DFT results

| Compound | Space group | Case | Theory | Remark | Relative energy vs. the R3̄ ordering with 67% heteroatomic pairs [meV atom⁻¹] |
|---|---|---|---|---|---|
| TiSn₂Te₆ | R3̄, #148 | R3̄ configuration, 33% heteroatomic pairs | LDA | doubtful: it includes the strain energy of another functional's geometry | -0.608 |